Formula & Symmetry & Method & Total-energy difference E − E_P4/mmm [meV atom⁻¹] \\
\hline
ZnMgO$_{2}$ & R$\bar{3}$m, #166 & rigid-ion Morse (force field) & -2.31 \\